Simulation summary

formula, space group, case, theory, remark, result, expt.
CoSn2, "Fm-3m, cubic", "biaxial ε_∥ = -0.5%, (001) plane", DFT-r2SCAN, -, theoretical density 8.555 g cm⁻³; mean nearest-neighbour (NN) spacing 2.653 Å; minimum first-shell distance around Sn 2.653 Å; first-shell Sn bond distance (max.) 2.653 Å; strain along the (001) plane normal 0.380 %, -
NaAg3TiS4, "P-43m, cubic", -, GW (G0W0 from HSE06), -, calculated min. direct gap 3.389 eV, -
TiSi2S6, P-31m, -, DFT-HSE06, -, K_0 114 GPa, -
Cd3Zn3S2Se4, "P3m1, trigonal", +1.6% strain applied along the [1-100] axis, DFT-HSE06, -, cell volume per atom 25.0 Å3/atom, -
InB3P4, "Cm, monoclinic", -, DFT-PBEsol, -, wavenumber of the lowest-lying optical phonon at the Brillouin zone centre (negative if imaginary) 57.27 cm⁻¹, -
ScYO3, "R-3, rhombohedral", -, GW (G0W0 from r2SCAN), -, calculated band gap 6.54 eV, "ScYO3 (phase not stated): band gap 5.8 eV (film, co-sputtered on Ge)"
ordered AlP0.8Sb0.2, "Imm2, orthorhombic", -, r2SCAN+D4, -, hole conductivity effective mass (directional harmonic mean) 0.347 m0, -
Zr2FeRh, "P4/mmm, tetragonal", -, GAM, -, E_f -0.35 eV per atom, -
In3GaP3Sb, "R3m, rhombohedral", -, DFT-PBEsol, -, cell volume per atom 26.1 Å3/atom, -
NiAg, "R-3m, rhombohedral", -, DFT-HSE06, -, E_f 0.18 eV per atom, -
Co4Rh, "I4/m, tetragonal", "under biaxial strain of +2% in the (001) plane, other dimensions fixed", SevenNet-l3i5 (machine-learned potential), without LO-TO splitting, highest Γ-point phonon frequency 237 cm⁻¹, -
OsAs4, "C222_1, orthorhombic", -, TASK, doubtful, electron effective mass 0.60 m0, -